First-principles data

With HSE06 with spin–orbit coupling, we obtain for hole carriers in Li5NbO5 in #12 a thermoelectric power (TEP) at 300 K with doping of 1e+18 per cubic centimetre of 720 μV K⁻¹, a thermoelectric power (TEP) at 300 K with doping of 1e+19 per cubic centimetre of 521 μV K⁻¹, a thermoelectric power (TEP) at 300 K with doping of 1e+20 per cubic centimetre of 324 μV K⁻¹ and a thermoelectric power (TEP) at 300 K with doping of 1e+21 per cubic centimetre of 137 μV K⁻¹.
Calculations on SrCa2Bi2 in P-3m1 with r2SCAN+rVV10 (remark: without LO-TO splitting) yield a highest optical phonon frequency at Γ of 183 1/cm.
With r2SCAN+U, we obtain for Rb3MnO3 in #14 a mean phonon frequency ⟨ω⟩ for Rb atoms of 90 1/cm, a mean phonon frequency ⟨ω⟩ for Mn atoms of 261 1/cm and a mean phonon frequency ⟨ω⟩ for O atoms of 334 1/cm.
With DFT (r2SCAN), we obtain for RbEuO2 in #166 (for T = 300 K) a phononic part of the thermal conductivity of 6.9 W/(m·K), a phonon thermal conductivity of the isotopically pure crystal of 6.9 W/(m·K), a lattice thermal conductivity κ_L for 100 nm grains of 5.2 W/(m·K), a phononic thermal diffusivity of 3.3 mm²/s, a constant-volume volumetric heat capacity ρc_v of 2.08 MJ/(m³ K) and an anharmonic phonon line width in % of frequency (heat-capacity-weighted average) of 1.9.
Calculations on Ba2PdHfO6 in #225 with DFT (r2SCAN) yield a static ε_r of 23.2.
With PBEsol with spin–orbit coupling, we obtain for In5Bi3 in #140 a critical temperature for superconductivity with Coulomb parameter μ* = 0.10 of 4.4 K and a critical temperature for superconductivity with Coulomb parameter μ* = 0.16 of 3.1 K.
Calculations on conduction electrons in rhombohedral Ba2BiSbO6 with HSE06 with spin–orbit coupling yield a largest ratio of power factor to scattering time at 300 K of 9.8 ×10¹⁰ W/(m K² s), a largest ratio of power factor to scattering time at 600 K of 32 ×10¹⁰ W/(m K² s) and a largest ratio of power factor to scattering time at 900 K of 54 ×10¹⁰ W/(m K² s).
With DFT (r2SCAN), we obtain for CuAl3As2Se2 in #115 (for T = 600 K) a median mean free path of heat carriers of 40 nm, a median velocity of the phonons responsible for heat conduction of 2.5 km/s and a thermal-conductivity-weighted median phonon lifetime of 15 ps.
Calculations on CsV3O8 in #11 (for T = 300 K) with DFT (r2SCAN) yield a cubic anharmonicity of the forces at classical thermal amplitudes as a percentage of the harmonic term of 15, a percent 4-phonon contribution to τ⁻¹ of heat-carrying phonons of 9 and a coherences' conductivity κ_C as a percentage of total lattice thermal conductivity of 18.
Calculations on K5Pr4Si4O16F in I-4 with DFT (r2SCAN) yield a root-mean-square displacement of oxygen along the c axis at 298 K of 0.092 Å, an rms displacement of O perpendicular to c at 298 K of 0.091 Å, a root-mean-square displacement of fluorine along the c axis at 298 K of 0.104 Å and an rms displacement of F perpendicular to c at 298 K of 0.115 Å.
With DFT (r2SCAN), we obtain for Nb2TeO8 in #12 an optical dielectric constant of 4.00, an ionic permittivity of 9.28, an index of refraction of 2.00, a double refraction of 0.263, an optical reflectivity at photon energies below E_g of 0.111 and an electronic dipole polarizability of 18.6 Å³ per formula unit.
Calculations on Bi4FeAl7O18 in P2 with r2SCAN+U and HSE06 (remark: signs depend on the cell's orientation) yield a piezoelectric coefficient d34 of 0.4 pC/N and a piezoelectric coefficient d36 of -0.6 pC/N.
With HSE06 with spin–orbit coupling, we obtain for Pt2NiGe in Fmmm an intrinsic Seebeck coefficient at 300 K of 20 μV K⁻¹, an intrinsic Seebeck coefficient at 600 K of 29 μV K⁻¹ and an intrinsic Seebeck coefficient at 900 K of 22 μV K⁻¹.
With DFT (r2SCAN), we obtain for BaYInO4 in #14 (for T = 600 K) a phononic part of the thermal conductivity of 2.0 W/(m·K), a phonon thermal conductivity of the isotopically pure crystal of 2.0 W/(m·K), a lattice thermal conductivity κ_L for 100 nm grains of 1.6 W/(m·K), a phononic thermal diffusivity of 0.78 mm²/s, a constant-volume volumetric heat capacity ρc_v of 2.57 MJ/(m³ K) and an anharmonic phonon line width in % of frequency (heat-capacity-weighted average) of 7.4.
With DFT (r2SCAN), we obtain for AgCrSnS4 in #74 a calculated bandgap energy of 0.92 eV.
With DFT (r2SCAN), we obtain for Mg5CdS6 in C2/m (at 300 K) an a-axis κ_ph within one 100 nm crystallite of 3.1 W/(m·K), a lattice thermal conductivity κ_L of an individual 100 nm crystallite along the b axis of 3.0 W/(m·K) and a lattice thermal conductivity along the c axis within a single 100 nm grain of 3.2 W/(m·K).
With r2SCAN with spin–orbit coupling, we obtain for hole carriers in Rb2LiDyBr6 in #225 a largest ratio of power factor to scattering time at 300 K of 19 ×10¹⁰ W/(m K² s), a largest ratio of power factor to scattering time at 600 K of 36 ×10¹⁰ W/(m K² s) and a largest ratio of power factor to scattering time at 900 K of 43 ×10¹⁰ W/(m K² s).
Calculations on Ni2GeSi in P21/m (at 600 K) with DFT (r2SCAN) yield an upper cut-off frequency enclosing 50% of the integrated spectral thermal conductivity κ(ω) of 75 1/cm and an upper cut-off frequency enclosing 90% of the integrated spectral thermal conductivity κ(ω) of 175 1/cm.
Calculations on hole carriers in Sr(BH4)2 in #60 with r2SCAN with spin–orbit coupling yield a maximum PF/τ at 300 K with a Seebeck coefficient of at least 100 μV/K in magnitude of 7.8 ×10¹⁰ W/(m K² s).
With r2SCAN+rVV10 and r2SCAN, we obtain for defect chalcopyrite ZnGa2Te4 in I-4 a C16 of 0.2 GPa.
Calculations on CsIO3 in #31 with DFT (r2SCAN) yield a C44 of 15.8 GPa, a C55 of 11.2 GPa and a C66 of 18.5 GPa.
With DFT (r2SCAN), we obtain for Sr2ZnO3 in #15 a highest longitudinal-optic (LO) polar mode frequency of 668 1/cm.
Calculations on hole carriers in K2Se3 in #36 with r2SCAN with spin–orbit coupling (remark: The undoped crystal's own electrons and holes change the coefficient by 10 μV/K or more up to 10¹⁹ per cm³ at 900 K, and the second set's often at heavier doping and lower temperature too. Those values, of which some even have their sign reversed, hang on the gap, and on giving electrons and holes the same relaxation time. r2SCAN usually makes a gap too narrow. HSE06 gives these bands a gap of 1.49 eV) yield a thermoelectric power (TEP) at 900 K with doping of 1e+18 per cubic centimetre of -271 μV K⁻¹, a thermoelectric power (TEP) at 900 K with doping of 1e+19 per cubic centimetre of 483 μV K⁻¹, a thermoelectric power (TEP) at 900 K with doping of 1e+20 per cubic centimetre of 361 μV K⁻¹ and a thermoelectric power (TEP) at 900 K with doping of 1e+21 per cubic centimetre of 168 μV K⁻¹.
Calculations on SrCoAs2O7 in P21/c (at 300 K) with r2SCAN+U yield a phonon frequency below which 50% of the heat is carried for a grain size of 100 nm of 53 1/cm and a phonon frequency below which 90% of the heat is carried for a grain size of 100 nm of 156 1/cm.